Simulation summary

PBE predicts that TiMg2SiO6 in R3, no. 146 has a CBM effective mass of 2.13 m_0.
r2SCAN gives GaInO3 in Cm, no. 8 (ε_[001] = -1.6%, uniaxial) a CBM effective mass of 0.22 m_0.
rev-vdW-DF2 gives MoSeTe in P-6m2 a CBM effective mass of 0.70 m_0.
PBEsol predicts that TiHfY2O7 in Cm, no. 8 (remark: doubtful) has a CBM effective mass of 3.72 m_0.
AM05 gives TiO2(B) in C2/m, no. 12 (+2.4% biaxial strain parallel to (001)) (remark: doubtful) a CBM effective mass of 2.77 m_0. Measurements on unstrained TiO2 (anatase, I41/amd) find an electron mass of 1 m_e (single crystal).
PBE gives InAlSb2 in R3m (-3% uniaxial strain along [0001]) a CBM effective mass of 0.03 m_0.
PBE predicts that a nanosheet of MoS2 (uniaxial ε = +1.5% along the shortest lattice translation) has a CBM effective mass of 0.44 m_0.
r2SCAN predicts that Ti2SnBaO6 in Amm2, no. 38 has a CBM effective mass of 0.96 m_0.
PBE predicts that TlCsCl3 in Fm-3m, no. 225 (ε_[111] = -2%, uniaxial) has a CBM effective mass of 0.32 m_0.
LDA gives Sc2YLaO6 in Cm, no. 8 a CBM effective mass of 1.34 m_0.
PBEsol predicts that VTaK2O6 in Amm2, no. 38 (-0.75% biaxial strain parallel to (001)) has a CBM effective mass of 0.75 m_0.
PBEsol gives ordered PbZr0.5Ti0.5O3 in I4mm, no. 107 (-1% biaxial strain parallel to (001)) (remark: doubtful) a CBM effective mass of 0.83 m_0.
PBE predicts that a nanosheet of ordered W0.5Mo0.5S2 (+1% equibiaxial in-plane strain) has a CBM effective mass of 0.37 m_0.
PBE predicts that Li2NbAsO6 in R3 has a CBM effective mass of 1.07 m_0.
LDA gives ordered W0.5Mo0.5Se1.5Te0.5 in P3m1, no. 156 (-1.2% biaxial strain parallel to (0001)) (remark: doubtful) a CBM effective mass of 0.51 m_0.
PBE predicts that Ta2YLaO8 in P2, no. 3 has a CBM effective mass of 1.83 m_0.
revTPSS gives ordered Hf0.5Zr0.5O2 in Pmmn, no. 59 ((001) biaxial strain, ε_∥ = -3%, ε_⊥ = 0) a CBM effective mass of 0.96 m_0.
r2SCAN gives SnTiO4 in Pnc2, no. 30 (remark: doubtful) a CBM effective mass of 1.46 m_0.
PBE predicts that In3AlO6 in R3 has a CBM effective mass of 0.20 m_0.
PBEsol predicts that Y2La4O9 in R3, no. 146 (+1% biaxial strain parallel to (0001)) has a CBM effective mass of 1.08 m_0.
rev-vdW-DF2 gives SnBr4 in P21/c, no. 14 a CBM effective mass of 0.62 m_0.
RPBE predicts that ScAlO3 in C2/m (remark: doubtful) has a CBM effective mass of 1.47 m_0.
r2SCAN+rVV10 gives B2NP in P-6m2, no. 187 a CBM effective mass of 0.24 m_0.
r2SCAN gives sillimanite (Al2SiO5) in Pnma (+1.6% biaxial strain in the (100) plane) a CBM effective mass of 0.42 m_0.
PBE predicts that a nanosheet of InSbSe2Te has a CBM effective mass of 0.26 m_0.
r2SCAN+D3(BJ) predicts that H4ScNF4 in I4/mcm, no. 140 (2 GPa) has a CBM effective mass of 0.58 m_0.
PBEsol+D3(BJ) predicts that ZnPb2O3 in C2/m, no. 12 has a CBM effective mass of 0.72 m_0.
PBEsol predicts that Au6Cs4S5 in P31m, no. 157 has a CBM effective mass of 0.67 m_0.
mBJ predicts that HgBa2B2O6 in R-3m, no. 166 has a CBM effective mass of 0.52 m_0.
r2SCAN+rVV10+SOC predicts that LiAsF6 in R-3, no. 148 has a CBM effective mass of 0.93 m_0.
mBJ predicts that Sc2InN3 in P3m1, no. 156 has a CBM effective mass of 0.39 m_0.
SCAN gives Fe2BiAlO6 in R3, no. 146 (ε_[0001] = +0.75%, uniaxial) a CBM effective mass of 1.74 m_0.